Simulation summary

## PoSb2Te2 [P-3m1, No. 164]
r2SCAN with spin-orbit coupling results
r²SCAN bandgap Eg with SOC: 0.16 eV